Compound; Symmetry; Method; Total magnetic moment per atom [μB per atom]
PbGa2Br8; C2/m; rev-vdW-DF2; 0.00
hexagonal RbNaO; P6₃/mmc, hexagonal; r2SCAN+rVV10; 0.00
orthorhombic NbNi₃; Pmmn, orthorhombic; r2SCAN meta-GGA; 0.00
tetragonal LiSb₂As; P4/mmm, tetragonal; r2SCAN+rVV10; 0.00